- Zn substituting for one Si atom at a depth of 0.4 Å in Sc-terminated ScSi(010), axes c < a < b: rev-vdW-DF2 (remark: this method missed its lab check on pure metals) substitutional energy of Zn at the Si site (μ_Zn and μ_Si from the pure solids) 0.77 eV
- interstitial boron at the coincidence interface joining Si-terminated CoSi2(111) and N-terminated WC-type TaN(0001), one solute atom per 0.86 nm², matched at 7:12 surface cells, rotated by 10.9°, TaN strained by -2.2% and -2.2%: RPBE (remark: not checked against measurements; an idealized interface, with no sites tried inside the TaN; a lower structure may exist; the clean interface may be only metastable) most negative segregation energy from an interstitial site in bulk CoSi2 (negative if segregation is favoured) -2.91 eV